DFT results

r2SCAN with the coupling to phonons gives La2Au3In5 [Cmc2_1] a Sommerfeld coefficient γ in r2SCAN of 15.51 mJ/(mol K²).
r2SCAN with the coupling to phonons predicts that La2PtGe [Amm2] has a Sommerfeld coefficient γ in r2SCAN of 4.85 mJ/(mol K²).